First-principles data

The recoil ejection of SiI from the surface of I-modified (100) Si (2×1 reconstruction, starting termination of one H per dimer atom, 0.8 I-for-H substitutions per nm²) (outward momentum normal to the surface imparted to the entire SiI moiety, attached via 3 Si–Si bonds with its Si lying 2.29 Å beneath the topmost atom, 1.18 nm² simulation cell, 0 K) was studied in r2SCAN meta-GGA (remark: Bader's method divides the host's own bonds unreliably), where its Bader charge of the kicked Si (before the kick) equals 0.34 e and its mean Bader charge of the Si bonded to it (before the kick) equals 0.24 e.